HfSrBa3O6 (R-3c) / HSEsol / V/N 17 Å³/atom
Zr2C (Pn-3m), without spin polarization / r2SCAN / V/N 20 Å³/atom